Formula; System; Functional; Remark; Result
chlorinated monoclinic HfO2(-111) surface at a Cl coverage of 9.2 nm⁻²; ligand transfer Cl* + HCOOH → HCOO* + HCl, which hands HCOO to a top Hf atom (originally bonded to 4 O and 3 Cl), 1.31 nm² cell; RPBE//r2SCAN+rVV10; "not checked against measurements; a far lower form of the product probably exists; includes the strain of a crowded layer; the product has a lower form"; ΔE_rxn (separated reactants → separated products) 0.43 eV
α-cristobalite SiO2(101) with 4.9 single silanols per nm²; "reaction O-WCl4* + N2H4 → O-WCl3(NHNH2)* + HCl (co-reactant's ligand exchange; following O-H* + WCl5 → O-WCl4* + HCl; the grafted W is bonded to one O and one OH of the surface), 1.63 nm² cell"; HSE06-D3(BJ)//r2SCAN+rVV10 with a ωB97M-V cluster correction; "r2SCAN+rVV10 missed its lab check on barriers; other bonds change too; the saddle may be that of another motion"; "E_a,rev (from adsorbed products) 0.20 eV; energetic span δE, max(E_j − E_i) with state j after state i, desorption included 1.77 eV"